Simulation summary

Calculations on a Ge$_{\mathrm{Ga}}$ center (site 2 of 5) in trigonal InGa$_{5}$As$_{6}$ (P3m1) (1 in 20) with revPBE+D3(BJ) (remark: doubtful: it includes the strain energy of another functional's geometry) yield a substitutional energy of 1.1 eV.

With HSE06@PBE, we obtain for an ultrathin sheet of orthorhombic MgSn$_{3}$O$_{4}$ (Pmm2) (1 layer) (remark: doubtful) a VBM depth below vacuum of 6.0 eV.

With r2SCAN, we obtain for the (100) facet of θ-Al$_{2}$Cu (6.0 Å film) a mean nearest-neighbour distance of 2.490 Å, a film thickness (nucleus to nucleus) of 4.633 Å and a minimum nearest-neighbour distance of 2.406 Å.

Calculations on an In$_{\mathrm{Pt}}$ center in trigonal SnPtS$_{4}$ (P$\bar{3}$m1) (under +2% of biaxial strain in the (0001) plane, 11.1% In) with PBE+D3(BJ) yield a lattice constant a of 3.687 Å, a length of lattice vector c of 10.32 Å, an average distance from the dopant site to its 6 nearest neighbors of 2.619 Å and a volume change per atom of -0.191 %.

Calculations on trigonal Ag$_{2}$MnSiO$_{4}$ (P$\bar{3}$m1) (under +3% of biaxial strain in the (0001) plane (on the ordered crystal's own axes)) with PBEsol yield a lattice constant a of 2.845 Å and a length of lattice vector c of 15.84 Å.

With r²SCAN+D3(BJ), we obtain for a (111) film of LuH2 (about 14 Å thick, with I for the outermost H) a DOS within ~0.2 eV of E$_{F}$ of 0.135 states/eV per atom.

Calculations on the (010) surface of NiAl3 (C2/m) (5.6 Å film) with WC (remark: doubtful: it includes the strain energy of another functional's geometry) yield an E$_{surf}$ of 1.5 J m⁻².

Calculations on orthorhombic MnRuP$_{2}$ (Pmn2$_{1}$) with MACE-MPA-0 (machine-learned potential) yield a formation energy per atom of -0.6 eV/atom.

Calculations on monoclinic LiNaAg$_{2}$O$_{2}$ (C2/c) with HSE06@PBE yield a calculated E$_{g}$ of 2.1 eV.

With PBEsol, we obtain for a (101) film of ZrO2 (about 15 Å thick, with Se for the outermost O) a VBM depth below vacuum of 5.9 eV.

Calculations on monoclinic Al$_{2}$InNP$_{2}$ (Pm) with MACE-MPA-0 (machine-learned potential) yield a compression modulus of 92 GPa.

With rev-vdW-DF2, we obtain for P substituting for Se (next to 2 Sn and 1 Ta) in TaSnS2Se2 (Pm) (1 in 8) a DOS within ~0.4 eV of E$_{F}$ of 0.312 states/eV per atom.